Computed values

LAK on r2SCAN geometries gives an O atom (bonded to 2 In, 1 Ga and 1 Zn; 3.76 Å from the defect) at interstitial H (charge -1; as a hydroxyl; nearest metals Zn at 2.3 Å, Ga at 2.3 Å, In at 2.5 Å, Ga at 2.8 Å and In at 2.8 Å) in non-crystalline InGaZnO4 formed by cooling at 3 kelvin per picosecond (remark: such values missed their lab check; a learned potential made the glass; it may ionize in a larger cell; metals trap two of the electrons, and in HSE06 such forms are almost never as stable as charge +1) an oxygen-17 quadrupolar coupling C_Q of 1.61 MHz.

r2SCAN predicts that an O atom (bonded to 3 Ga at 1.82 to 2.03 Å) in amorphous In-Ga-Zn oxide (In:Ga:Zn = 1:3:2) (defect-free, quenched sample 7) (remark: such values missed their lab check; a learned potential made the glass) has an oxygen-17 quadrupolar coupling C_Q of 5.50 MHz and an asymmetry parameter of the nuclear quadrupole interaction of 0.46.